DFT results

Formula	Symmetry	System	Functional	Remark	Result	measured
LaAuAs	P6_3/mmc	silver on the gold site, 1 in 8	r2SCAN+D3(BJ)+SOC	-	density of states N(E) averaged over approximately EF ± 0.4 eV 0.612 states/eV per atom	-
CaY3	P-6m2	(11-20) slab, 7.2 Å film	TM	doubtful: it includes the strain energy of another functional's geometry	surface energy per unit area 1.05 J m⁻²	-
Fe6PdNi5	Cmmm	-	HSE12s	-	theoretical band gap 0.00 eV	-
Ta3Mo2Rh	P4/mmm	-	DFT-r2SCAN	-	atomic volume 16.5 Å³ per atom	-
ordered Zr0.5Ti1.5Mn	P4/mmm	-	DFT-PBEsol	-	bulk modulus B0 145 GPa	-
LaYBiTe	R3m	(11-20) slab, 9.0 Å film	r2SCAN+SOC	doubtful: it includes the strain energy of another functional's geometry	surface energy per unit area 0.86 J m⁻²	-
Mg9Si5	P6_3/m	-	HSE12	-	density of states N(E) averaged over approximately EF ± 0.4 eV 0.028 states/eV per atom	-
Ti3GeO8	P-4m2	neutral oxygen vacancy (site 2 of 4), 48-atom cell	r2SCAN+D3(BJ)	doubtful	net magnetic moment of the simulation cell (spin only) 0.425 μ_B; maximum spin magnetic moment on a single atom 0.031 μ_B	-
germanium disulfide (GeS2)	Pc	lead on the germanium site (site 1 of 6), 1 in 12	DFT-r2SCAN	-	theoretical largest gap near EF 1.591 eV; theoretical electronic gap between occupied and empty levels 1.591 eV	undoped GeS2 (phase not stated): band gap = 3.4 eV
La2SbTe3	P4/nmm	(100) slab, 11.1 Å film	DFT-HSE06	-	theoretical band gap 0.00 eV	-
La3RhIn3Si2	P31m	tin on the indium site, 1 in 9	DFT-PBEsol	-	substitution energy E_sub -0.12 eV	-
ScPtAl	Pnma	neutral scandium antisite on the platinum site, 24-atom cell, from the pure elements	DFT-r2SCAN	-	formation energy E_f 4.50 eV	-
Mg14InBi	P4/mmm	neutral indium antisite on the magnesium site (site 3 of 5), 32-atom cell	SOGGA	-	density of states N(E) averaged over approximately EF ± 0.4 eV 0.416 states/eV per atom	-
Rb2PdBrCl2I	Amm2	-	rVV10	doubtful: it includes the strain energy of another functional's geometry	heat of formation -1.43 eV atom⁻¹	-
Rb2CrH5	P4/mmm	nickel on the chromium site, 1 in 4	PBEsol+DMFT	not the ground state	largest screened d-shell local moment in the paramagnetic phase 3.455 μ_B; maximum instantaneous local moment of a d shell 3.619 μ_B	-
NaLuSe2	R-3m	(11-20) surface, 8.0 Å film	sX-LDA	-	IP 5.59 eV	-
NaAg2SbBr6	R3	neutral silver interstitial, 30-atom cell	PBEsol+D3(BJ)	doubtful: the moment doesn't fit the electron count, so bands are partly filled on this k-mesh	theoretical largest gap near EF 1.088 eV; theoretical electronic gap between occupied and empty levels 0.000 eV	-
Sn2AsTe	R-3m	phosphorus on the tellurium site, 1 in 7	DFT-PBEsol	-	density of states N(E) averaged over approximately EF ± 0.4 eV 0.458 states/eV per atom	-
CoNi8	I4/mmm	-	DFT-PBEsol	-	density of states N(E) averaged over approximately EF ± 0.4 eV 1.372 states/eV per atom; spin polarisation near the Fermi level -67.85 %; maximum spin magnetic moment on a single atom 1.794 μ_B	-
La2OS2	-	thin film exposing the (010) face, about 8 Å thick (on the ordered crystal's own axes), with Se for the outermost S	DFT-HSE06	-	theoretical band gap 2.51 eV	-
Al4TeS3Se2	Cm	-	DFT-r2SCAN	-	bulk modulus B0 31 GPa	-
GeBiTe3	P-31m	-	PET-MAD-S 1.6+D3(BJ) (machine-learned potential)	without LO-TO splitting	highest-frequency Γ mode without LO–TO splitting 280 1/cm	-
SrCaZnP2	Cmc2_1	(100) slab, 8.2 Å film	DFT-HSE06	-	surface energy per unit area 1.02 J m⁻²	-
Mg6SeS2Te3	P31m	-	PET-MAD-S 1.6 (machine-learned potential)	-	heat of formation -1.30 eV atom⁻¹	-